Calculated properties

1. α-Al2O3 (R-3c), interstitial O, charge +1, spin 1/2, about C1 symmetry, nucleus: Al with 6 O at 1.75 to 1.94 Å, 1.76 Å from the atom with the most spin: r2SCAN on HSE06 geometries (remark: the isotropic part lacks core polarization) a_iso(²⁷Al) -20.8 MHz, axial hyperfine coupling constant b of ²⁷Al with A∥ = a + 2b 1.08 MHz
2. AlN, interstitial N, charge +1, spin 1, about Cs symmetry, nucleus: Al with 4 N at 1.90 to 1.91 Å, 2.77 Å from the atom with the most spin: r2SCAN on HSE06 geometries (remark: the isotropic part lacks core polarization) a_iso(²⁷Al) -1.99 MHz, axial hyperfine coupling constant b of ²⁷Al with A∥ = a + 2b 0.52 MHz